| Formula | Symmetry | System | Theory | Remark | Result |
|---|---|---|---|---|---|
| diamond-cubic Ge | Fd-3m | nitrogen on a lattice site next to carbon on a lattice site, at the measured lattice, charge 0, spin 1/2, about C3v symmetry, nucleus: Ge with 4 Ge at 2.44 to 2.47 Å, 3.54 Å from the atom with the most spin, mean of 3 alike | HSE | the isotropic part lacks core polarization | ⁷³Ge hyperfine principal value A1 (ordered by increasing magnitude) -11.1 MHz; principal HFCC A(⁷³Ge), intermediate in magnitude -11.4 MHz; principal ⁷³Ge HFCC of greatest magnitude -19.5 MHz |
| zinc blende Zn0.67Mg0.33O with Ce on 2.08% of the cation sites and compensating vacancies on 2.08% of the cation sites | - | stress-free, one quasi-random Zn30Mg16CeO48 cell | LDA | the same calculation in HSE06 missed its lab check | calculated band gap (counting any defect levels) 1.18 eV |
| amorphous Ga2O3 | - | Ga atom (neighbours O at 1.85, 1.86 and 1.94 Å; H at 1.49 Å; nearest metal Ga at 2.91 Å; 1.49 Å from the defect) at interstitial H (charge -1; as H on metal; nearest metals Ga at 1.5 Å, Ga at 2.5 Å, Ga at 2.8 Å, Ga at 3.2 Å and Ga at 3.4 Å) | r²SCAN | not checked against measurements; a learned potential made the glass; usually not the lowest form at this charge; without the cell's charged background, about 0.2 eV higher per unit of positive charge; with the core hole its sign may differ | Ga 1s binding energy shift in the initial-state approximation, relative to the Ga mean in the pristine film -0.40 eV; Ga 1s BE shift (initial state only, same atom, defective minus pristine) -0.55 eV |
| Mg diffusion along the coincidence-site-lattice interface between Cu(111) and Ti(0001) | - | matched at 4:3 surface cells, rotated by 30°, Ti strained by -0.6% and -0.6% | r²SCAN | this method missed its lab check; an idealized interface; may depend on the cell's width | Mg interstitial(cy) migration barrier along [-101] 1.26 eV; Mg interstitial(cy) migration barrier along [1-21] 1.26 eV |
| (100)-oriented Si0.5Ge0.5 with a 2×1 surface whose dimer atoms each carry one H | - | etch step (*Ge)2(*SiH)Ge• + C2F6(g) → (*Ge)2(*SiH)GeF + CF3(CF2)(g) (the dangling bond taking F from C2F6), 1.22 nm² cell | HSE06-D3(BJ)//r2SCAN+rVV10 | this method missed its lab check on barriers; one random arrangement of the alloy; semilocal DFT tends to lower or remove radicals' barriers | barrier height ΔE‡ above the adsorbed pre-reaction complex 1.54 eV; relative TS energy (separated reactants = 0) 1.34 eV; reverse barrier from the adsorbed products 1.02 eV; largest forward energy span between any two states of the reaction profile, including desorption 1.54 eV |
| Mg substituting for Cu at the Σ5 (310)[001] symmetric tilt grain boundary in θ-CuAl2 | - | 1.1 solute atoms per nm² | r²SCAN | not checked against measurements; may include another fault beside the boundary | minimum E_seg with respect to an equivalent bulk CuAl2 site (negative if bound) -0.26 eV |
| HfZrO4 | Pc | silicon substitutional on hafnium next to a magnesium substitutional on hafnium, polar orthorhombic phase, Hf and Zr in alternate (001) planes, charge -1, spin 1/2, about C1 symmetry, nucleus: Hf with 7 O at 2.08 to 2.22 Å, 3.51 Å from the atom with the most spin | DD-PBE0 on HSE06 geometries | this charge is never the stable one | Voronoi spin population of the atom -0.001 electrons |
| wurtzite AlN | P63mc | Co on Al's site, net spin 5 μB at charge +1 and 4 μB at charge 0 | r2SCAN + one-dimensional multiphonon theory with HSE06 coupling | other routes probably dominate; such values missed their lab check badly, and real capture can be far faster | hole capture cross section by direct multiphonon emission at 300 K for the defect in charge state 0 2.5e-18 cm² |
| wurtzite GaN | P6_3mc | scandium substitutional on gallium next to a calcium substitutional on gallium, charge 0, spin 1/2, about C1 symmetry, nucleus: Ca with 4 N at 2.19 to 2.25 Å, part of the defect, 2.25 Å from the atom with the most spin | HSE | - | CQ(⁴³Ca) -3.40 MHz; nuclear quadrupole coupling asymmetry η 0.49; Voronoi spin population of the atom 0.042 electrons; site-projected net spin of s character (PAW sphere) 0.004 electrons; p contribution to the site's PAW-sphere spin magnetisation 0.012 electrons; atomic d spin population ρd (PAW sphere) 0.027 electrons |
| first intermediate in the aqueous cleavage of the Si-O bond of Si(OH)F2-OSi(OH)3 (a cluster model of SiO2) by OH⁻ with N(CH3)4⁺ | - | 3 further explicit waters, etchant at 1 mol/L, its parts already together, associative path; at this point: adduct | ωB97M-V/SMD//B3LYP-D4 | - | Wiberg bond index of the Si–O bond to the leaving group 0.70; partial charge on the central Si from IAO population analysis 1.97 e; charge of the departing O atom in the intrinsic atomic orbital basis -1.03 e |
| aqueous cleavage of the Sn-O bond of Sn(OH)3-OSn(OH)2CH3 (a cluster model of a tin-oxo resist) by acid hydrolysis with H3O⁺ | - | 3 further explicit waters, etchant at 1 mol/L, hydrolysis | r2SCAN-D4/SMD//B3LYP-D4 | this method missed its lab check; the change with temperature is unreliable; the metal has fewer neighbors than in many solids, so may react far more easily than its film; the metal may hold too few waters; ωB97M-V's barriers on metals are below measured ones; forms with a further bridge, which can be much lower, were left out | log10(k_Eyring/s⁻¹) per bond at 80 °C with 1 mol/L etchant 7.9; log10(k_Eyring/s⁻¹) per bond at 160 °C with 1 mol/L etchant 8.6 |
| initially bare Ru(10-10), after adsorbing 13.1 F per nm² | - | reaction 1/2 F2(g) → F(surface), 0.92 nm² cell | RPBE//r2SCAN+rVV10 | r2SCAN+rVV10 missed its lab check; r2SCAN+rVV10's magnetism here may be an artefact | average ΔE of reaction over the coverage range from zero to the present coverage -2.59 eV; mean energy change of the reaction on going from 8.7 nm⁻² to this coverage -2.17 eV |